crystal & symmetry & system & theory & remark & calculated bandgap [eV] & experiment \\
\hline
yttrium scandium antimonide YScSb$_{2}$ & - & (001) surface slab, slab thickness ca. 8 Å, Miller indices {110} in the underlying cubic lattice, P substitution at the outermost Sb positions & PBEsol & doubtful: the gap is so narrow that the bands may be crossed or inverted & 0.06 & - \\
ordered In$_{0.75}$Ga$_{0.25}$ & Pm$\bar{3}$m & - & r2SCAN & - & 0.00 & - \\
Ca-La-Zn compound Ca$_{2}$LaZn$_{3}$ & P4/mmm & - & WC & - & 0.00 & - \\
Y-Pd-Au compound YPd$_{2}$Au$_{8}$ & C2/m & (100) surface plane, 7.2 Å thick film & HSE06 & - & 0.00 & - \\
La-Ni-Bi compound LaNiBi & F$\bar{4}$3m & (110) surface plane, 7.0 Å thick film & r2SCAN & doubtful: the gap is so narrow that the bands may be crossed or inverted & 0.05 & - \\
titanium germanide Ti$_{2}$Ge & P6$_{3}$/mmc & (10$\bar{1}$0) surface plane, 11.6 Å thick film & PBEsol & - & 0.00 & - \\
Sr2ZnO3 & C2/c & (001) surface, 11.8 Å film & HSE06 & - & 3.52 & - \\
Cd$_{2}$ZnSeSTe & Cm & - & HSE06 & - & 0.69 & - \\
Na$_{3}$Ba$_{2}$CaSb$_{2}$Bi & Amm2 & - & SCAN & - & 1.17 & - \\
cobalt palladium hafnium germanide CoPd$_{5}$HfGe$_{4}$ & Amm2 & - & PBEsol & - & 0.00 & - \\
Fe-Co-Ni-Pt compound FeCoNi$_{3}$Pt$_{3}$ & C2/m & - & PBEsol & - & 0.00 & - \\
Co3Pt3Ni2 & Immm & (100) surface, 9.1 Å film & HSE06 & - & 0.00 & - \\
CoPt2 & I41/amd & (001) surface, 22.9 Å film & HSE06 & - & 0.00 & - \\
La-Pd-Au compound La$_{2}$Pd$_{2}$Au$_{3}$ & C2/m & (001) surface plane, 6.7 Å thick film & r2SCAN & - & 0.00 & - \\
Sr-Ag-Cu compound SrAgCu & I$\bar{4}$m2 & - & HISS & - & 0.00 & - \\
platinum palladium antimonide Pt$_{4}$Pd$_{3}$Sb & I4/mmm & (100) surface plane, 9.9 Å thick film & HSE06 & - & 0.00 & - \\
Pd-Au-Ag compound Pd$_{6}$Au$_{5}$Ag & P2/m & (001) surface plane, 20.6 Å thick film & r2SCAN+SOC & - & 0.00 & - \\
Hf$_{2}$PSe$_{2}$ & R$\bar{3}$m & - & HSE06+D3(BJ) & - & 0.00 & - \\
Ti-W-Al compound Ti$_{2}$WAl & P4/mmm & (110) surface plane, 6.8 Å thick film & HSE06 & - & 0.00 & - \\
HfZr$_{2}$S$_{3}$Se$_{3}$ & Cm & 2D sheet, layer count 2 & TASK & - & 1.45 & - \\
indium gallium selenide InGaSe$_{3}$ & Cc & (010) surface plane, 11.9 Å thick film & r2SCAN+D3(BJ)-ATM & - & 1.63 & - \\
RbNiInCl6 & P312 & (11-20) surface, 6.3 Å film & r2SCAN+rVV10 & - & 2.08 & - \\
Ti$_{3}$Pt$_{2}$PdZn$_{2}$Al & Amm2 & - & PBEsol & - & 0.00 & - \\
yttrium palladium germanide Y$_{2}$PdGe & Amm2 & (010) surface plane, 7.7 Å thick film & WC & - & 0.00 & - \\
Nb-Mo-Cu-Al compound NbMo$_{4}$CuAl$_{2}$ & Pm & - & r2SCAN & - & 0.00 & - \\
cobalt rhodium fluoride CoRhF$_{6}$ & R$\bar{3}$ & (11$\bar{2}$0) surface plane, 9.9 Å thick film & HISS & - & 2.48 & - \\
Sc-Zr-Ag compound Sc$_{4}$ZrAg & P4/mmm & (110) surface plane, 9.0 Å thick film & HSE06 & - & 0.00 & - \\
barium gold oxide Ba$_{2}$AuO$_{4}$ & I4/mmm & (001) surface plane, 19.3 Å thick film & r2SCAN+D3(BJ) & - & 0.00 & - \\
zinc arsenide ZnAs$_{2}$ & P4$_{3}$2$_{1}$2 & (001) surface plane, 19.3 Å thick film & PBEsol & - & 1.01 & bulk ZnAs2 (P21/c): band gap = 0.92 eV \\
vanadium zinc nitride V$_{2}$ZnN & P6$_{3}$/mmc & (10$\bar{1}$0) surface plane, 9.9 Å thick film & HSE06 & - & 0.00 & - \\
Ni$_{5}$SiSe$_{2}$ & I4/mmm & 2D sheet, layer count 3 & HSE06+D3(BJ) & - & 0.00 & - \\
Fe6CoNi & P4/mmm & - & GAM & - & 0.00 & - \\